First-principles data

LAK on r2SCAN geometries gives an O atom (neighbours Ga at 1.87 Å (which has 3 O), In at 2.13 Å (5 O), Ga at 2.15 Å (5 O), In at 2.23 Å (5 O); 3.27 Å from the defect) at an O vacancy holding one H (charge 0; as H on metal; the missing O was bonded to 1 In and 2 Ga; nearest metals Ga at 1.7 Å, In at 1.9 Å, Ga at 2.3 Å, Ga at 3.3 Å and In at 3.4 Å) in amorphous In-Ga oxide (In:Ga = 1:5) (remark: a learned potential made the glass; this form is never the stable one in HSE06) a s-orbital spin population in the atom's PAW sphere of 0.008 electrons and a p-orbital spin population in the atom's PAW sphere of 0.065 electrons.
LAK on r2SCAN geometries predicts that an In atom (neighbours O at 1.99, 2.07 and 2.10 Å; nearest metal In at 2.99 Å; 2.8 Å from the defect) at an O vacancy holding one H (charge 0; as H on metal; the missing O was bonded to 3 In; nearest metals In at 2.1 Å, In at 2.2 Å, In at 2.8 Å, In at 2.9 Å and In at 3.5 Å) in amorphous oxide of In and Zn in the atomic ratio 2:1 (remark: a learned potential made the glass; the structure isn't a minimum in HSE06; this form is never the stable one in HSE06) has a s-orbital spin population in the atom's PAW sphere of 0.057 electrons, a p-orbital spin population in the atom's PAW sphere of 0.062 electrons and a d contribution to the atomic spin moment inside the PAW sphere of 0.007 electrons.
r²SCAN gives a Ga atom (neighbours O at 1.78, 1.80, 1.88 and 2.01 Å; nearest metal Ga at 2.80 Å; 2.1 Å from the defect) at an O vacancy (charge +1; the missing O was bonded to 3 Ga; nearest metals Ga at 2.1 Å, Ga at 2.5 Å, Ga at 2.6 Å, Zn at 2.7 Å and Ga at 3.5 Å) in a-In–Ga–Zn–O with cation ratio In:Ga:Zn = 1:3:2 (remark: a learned potential made the glass; this form is never the stable one in HSE06) a s-orbital spin population in the atom's PAW sphere of 0.005 electrons, a p-orbital spin population in the atom's PAW sphere of 0.006 electrons and a d contribution to the atomic spin moment inside the PAW sphere of 0.001 electrons.
HSE06 on r2SCAN geometries gives a Zn atom (neighbours O at 1.91, 1.93, 2.11 and 2.48 Å; nearest metal Ga at 2.87 Å; 1.88 Å from the defect) at an O vacancy (charge +1; the missing O was bonded to 1 Ga and 2 Zn; nearest metals Ga at 1.6 Å, Zn at 1.9 Å, Zn at 2.1 Å, Ga at 2.9 Å and Zn at 3.4 Å) in amorphous oxide of Ga and Zn in the atomic ratio 1:2 (remark: a learned potential made the glass; this form is never the stable one in HSE06) a s-orbital spin population in the atom's PAW sphere of 0.008 electrons, a p-orbital spin population in the atom's PAW sphere of 0.026 electrons and a d contribution to the atomic spin moment inside the PAW sphere of 0.022 electrons.